HSE06 hybrid DFT run on HfO2 (hafnium oxide) (Pca2_1), (C_O + Zr_Hf) complex, charge -1, spin 1/2, on the O site with 4 Hf at a mean 2.18 Å, about C1 symmetry, nucleus: Hf with 6 O at 2.08 to 2.31 Å and 1 C at 2.22 Å, 2.22 Å from the atom with the most spin (remark: this charge is never the stable one; the electron may be partly the host's own) finished: net unpaired spin inside the atomic Voronoi polyhedron = 0.041 electrons, s-projected spin magnetization within the atom's PAW sphere = 0.002 electrons, PAW-sphere p spin population of the atom = 0.006 electrons, atomic d spin population ρd (PAW sphere) = 0.029 electrons
HSE06 hybrid DFT run on zinc-blende GaAs (F-43m), N on As's site next to Se on As's site, charge 0, spin 1/2, about Cs symmetry, nucleus: Ga with 1 N at 2.06 Å and 3 As at 2.50 to 2.52 Å, 3.36 Å from the atom with the most spin, mean of 2 alike (remark: this charge is never the stable one; the cell is far too small for this state) finished: net unpaired spin inside the atomic Voronoi polyhedron = 0.055 electrons, s-projected spin magnetization within the atom's PAW sphere = 0.029 electrons, PAW-sphere p spin population of the atom = 0.011 electrons, atomic d spin population ρd (PAW sphere) = 0.002 electrons
DD-PBE0 on HSE06 geometries run on beta-Si3N4, Rh_i defect, charge +1, spin 1, about S6 symmetry, nucleus: Si with 4 N at 1.71 to 1.76 Å, 2.81 Å from the atom with the most spin, mean of 6 alike finished: net unpaired spin inside the atomic Voronoi polyhedron = -0.003 electrons
PBEsol on HSE06 geometries run on zinc-blende InP (F-43m), P on In's site next to P on In's site, charge +1, spin 1/2, about C1 symmetry, nucleus: P with 4 In at 2.56 to 2.59 Å, 4.21 Å from the atom with the most spin (remark: this charge is never the stable one) finished: net unpaired spin inside the atomic Voronoi polyhedron = 0.031 electrons